Calculated properties

Formula & Symmetry & Case & Method & Result \\
\hline
NbW2Mo & Cmm2, #35 & -2% biaxial strain in the (010) plane & MS2 & DOS within ~0.2 eV of E_F 0.410 states/eV per atom; mean carrier speed at the Fermi energy 7.650 10⁵ m/s \\
ordered Si0.5Ge0.25Sn0.25 & R3m, #160 & +4.5% shear strain between [11-20] and [0001] & DFT-PBEsol & DOS within ~0.2 eV of E_F 0.078 states/eV per atom; ΔE vs. the undeformed cell 5.665 meV/atom; shear stress 1.667 GPa \\